DFT results

| compound | symmetry | functional | result |
|---|---|---|---|
| ZnMn7N2 | No. 123 | r²SCAN+SOC | magnetic anisotropy constant 0.15 MJ/m³; magnetic anisotropy energy 0.017 meV per magnetic atom; magnetic anisotropy field 0.35 T; magnetic hardness parameter 0.39; bound on the energy product 211 kJ/m³ |
| FePt5Ga2 | Cmmm | r²SCAN+SOC | magnetic anisotropy constant 1.10 MJ/m³; magnetic anisotropy energy 0.81 meV per magnetic atom |
| AuPdV | No. 107 | r²SCAN+SOC | magnetic anisotropy constant 0.51 MJ/m³; magnetic anisotropy energy 0.15 meV per magnetic atom |
| PdRhNi | No. 8 | r²SCAN+SOC | magnetic anisotropy constant 2.17 MJ/m³; magnetic anisotropy energy 0.27 meV per magnetic atom; magnetic anisotropy field 8.8 T; magnetic hardness parameter 2.65; bound on the energy product 77 kJ/m³ |
| VCuKBr5 | No. 15 | r²SCAN+SOC | magnetic anisotropy constant 0.065 MJ/m³; magnetic anisotropy energy 0.090 meV per magnetic atom |
| MnPt2Zn2 | Cmmm | r²SCAN+SOC | magnetic anisotropy constant 0.79 MJ/m³; magnetic anisotropy energy 0.36 meV per magnetic atom |
| Co7Ni3 | Amm2 | r²SCAN+SOC | magnetic anisotropy constant 0.084 MJ/m³; magnetic anisotropy energy 0.0056 meV per magnetic atom; magnetic anisotropy field 0.13 T; magnetic hardness parameter 0.20; bound on the energy product 155 kJ/m³ |
| CuCo2La | No. 160 | r²SCAN+SOC | magnetic anisotropy constant -0.93 MJ/m³; magnetic anisotropy energy -0.21 meV per magnetic atom |